[PBEsol] monoclinic rhodium telluride (Rh₃Te₄) (C2/m), (001)-oriented surface, 17.8 Å thick: work function = 4.76 eV
[PBE] Fe4S2TeSe, sheet (remark: doubtful): work function = 4.83 eV
[LDA] rhombohedral Pb₅S₄Se (112̄0) surface (R3̄m), 6.3 Å thick: work function = 4.37 eV
[r2SCAN] monoclinic PtSeTe (010) surface (Cm), 7.8 Å thick: work function = 4.98 eV
[PBE] HfCu (Pm-3m), (110) surface, 11.3 Å film: work function = 3.95 eV
[PBE] TaGe2, (0001) film, about 11 Å thick: work function = 4.30 eV
[rev-vdW-DF2] W2GeSi3 (Amm2), (010) surface, 4.6 Å film: work function = 4.82 eV
[optB88-vdW] orthorhombic titanium platinum silicide (TiPtSi) (Pnma), (010)-oriented surface, 9.4 Å thick: work function = 4.57 eV
[r2SCAN] GeIn₂Te₄, two-dimensional crystal: work function = 5.33 eV
[LDA] yttrium boride (YB₂), slab model of the (112̄0) surface, roughly 10 Å in thickness, outermost Y sites occupied by Zr: work function = 3.77 eV
[PBEsol] orthorhombic TiTaAl₄ intermetallic (Amm2), (010)-oriented surface, 7.9 Å thick: work function = 4.12 eV
[PBEsol] tetragonal barium strontium ruthenium oxide (BaSrRuO₄) (I4mm), (100)-oriented surface, 7.8 Å thick: work function = 2.86 eV
[PBEsol] CoNiSi2 (Pmm2), (110) surface, 6.5 Å film: work function = 4.91 eV
[LDA] tetragonal calcium manganese silicide (CaMnSi) (P4/nmm), (100)-oriented surface, 3.9 Å thick: work function = 2.91 eV
[optB88-vdW] orthorhombic PdSi (001) surface, 9.1 Å thick: work function = 4.73 eV
[r2SCAN] L21 SnMgNi₂ (110) surface, 12.9 Å thick: work function = 4.17 eV